When a (1 0 0)-oriented surface of Zr₃TiN₄ (#139) (thickness t = 9.0 Å) is calculated with DFT-LDA, the density of states within about 0.2 eV of the Fermi energy is 0.439 states/eV per atom.